First-principles data

| Crystal | Space group | Functional | Result |
|---|---|---|---|
| tetragonal Rh5YZr4 | P4/mmm | r²SCAN | unscreened intraband plasma energy 4.85 eV; smallest principal Drude plasma energy ħω_p 2.81 eV; energy of the lowest plasmon mode 11.47 eV; negative of the ratio of the real to the imaginary part of the permittivity at 633 nm 0.15; opaque-surface solar absorptance α_sol 42 %; luminous transmittance T_lum for a 10 nm thin film 39 % |
| orthorhombic Ag5Ba2Ga5 | Amm2 | r²SCAN | CIELAB lightness L* 81; CIELAB a* 2; CIELAB yellow-blue coordinate b* 1; C* (CIELAB color) 3 |
| YAu4Sb | F-43m | r²SCAN | opaque-surface solar absorptance α_sol 39 %; luminous transmittance T_lum for a 10 nm thin film 14 %; mean interband ε″ (800–2500 nm) 47 |
| rhombohedral Li8NpO6 | R-3 | r2SCAN+U | mean Li Bader volume 3.0 Å^3; mean Np Bader volume 16.3 Å^3; mean O Bader volume 17.4 Å^3 |
| monoclinic Br6Hg2Zn | C2/c | r2SCAN+rVV10 | minimum Zn–Br interatomic distance 2.38 Å; minimum Hg–Br interatomic distance 2.53 Å |
| rhombohedral IO8Rb3Sr3 | R-3m | r²SCAN | cell volume per atom 19.9 Å³ per atom |
| tetragonal InMnNi6 | P4/mmm | r²SCAN | CIELAB lightness L* 84; CIELAB a* 1; CIELAB yellow-blue coordinate b* 4; C* (CIELAB color) 4 |
| tetragonal Au4Fe | I4/mmm | r²SCAN | CIELAB lightness L* 80; CIELAB a* 8; CIELAB yellow-blue coordinate b* 2; C* (CIELAB color) 9 |
| tetragonal CrF6Hf | I4/mmm | r2SCAN+U | energy above the hull (EAH) 34 meV per atom; density 4.13 g cm⁻³; SOC-corrected formation energy -3.537 eV atom⁻¹ |
| tetragonal MgSe4SnZn | I-4 | r2SCAN+rVV10 | mean Bader charge on magnesium atoms 1.64 e; mean Bader charge on zinc atoms 0.80 e; mean Bader charge on tin atoms 1.28 e; mean Bader charge on selenium atoms -0.93 e |
| rhombohedral ordered Mg2Ge0.5Si0.5 | R-3m | r²SCAN | energy above the hull (EAH) 0.0 meV per atom; cohesive energy (E_coh) 2.84 eV atom⁻¹; density 2.57 g cm⁻³ |
| HfPd3In2 | Cmmm | r²SCAN | ε_2 at 0.5 eV excluding the intraband (Drude) term 81; ε_2 at 0.75 eV excluding the intraband (Drude) term 40; ε_2 at 1 eV excluding the intraband (Drude) term 31; ε_2 at 1.25 eV excluding the intraband (Drude) term 27; ε_2 at 1.5 eV excluding the intraband (Drude) term 21; ε_2 at 2 eV excluding the intraband (Drude) term 18 |
| rhombohedral Al5Cr | R-3c | r²SCAN | net magnetic moment μ 0.00 μB/atom |
| tetragonal Ba2Ge3SiZn4 | P-4m2 | r²SCAN | number of 5p electrons per barium atom in filled states 6.0; normalized first moment of the occupied Ba 5p projected density of states about E_F -13.45 eV; number of 3d electrons per zinc atom in filled states 10; normalized first moment of the occupied Zn 3d projected density of states about E_F -7.49 eV; number of 4s electrons per germanium atom in filled states 1.7; normalized first moment of the occupied Ge 4s projected density of states about E_F -8.34 eV |
| triclinic F6FeHf | P-1 | r2SCAN+U shifted to the HSE06 gap | refractive index n (λ → ∞) 1.48; ion-clamped dielectric constant 2.19; real part of the complex refractive index at 589 nm 1.49; zero-frequency electronic birefringence Δn(0) 0.011; Δn(589 nm) 0.013; Abbe value 67 |
| ScCuAuAl | F-43m | r²SCAN | calculated band-gap energy 0.00 eV |